{"compound": "film of BaHI(001) on BeTe(110)", "method": "r2SCAN+rVV10", "W_sep [J/m²]": 0.14, "shortest film–substrate distance [Å]": 3.80, "dipole potential step across the interface [eV]": -0.02}